compound	space group	system	method	remark	result
TaSiGe	P3212	-	DFT-r2SCAN	-	ΔE_f -0.30 eV/atom
NaAlSe2	I4/mcm	-	DFT-HSE06	-	theoretical energy band gap 3.33 eV
Al₃CuNi₂	P3̄m1, No. 164	cell parameters taken from Pd₂CuAl₃	MACE-MPA-0 (machine-learned potential)	without LO-TO splitting	maximum zone-center phonon frequency (no LO-TO splitting) 240 cm⁻¹
half-Heusler PtMgSb	F4̄3m, No. 216	-	DFT (LDA)	-	volume 20.1 Å³/atom